DFT results

According to B3PW91, Y<sub>2</sub>Se<sub>3</sub> (space group R-3c) (remark: without LO-TO splitting) has a highest zone-center phonon frequency of 201 cm-1.
According to PBEsol, NiCuP (space group F-43m) has a formation energy of -0.29 eV/atom.
According to MACE-MPA-0+D3(BJ) (machine-learned potential), AuAlS2 (space group I-42d) (remark: doubtful: it relaxed to a cell whose proportions differ from the given one's by over 8%) has a highest zone-centre vibration of the computed cell of 420.6 cm⁻¹.
According to PBEsol, PbTi<sub>8</sub>Ge<sub>3</sub> (space group Imm2) (at 7.5 GPa) has a lowest optical phonon at the zone centre (negative if imaginary) of 93.04 cm⁻¹.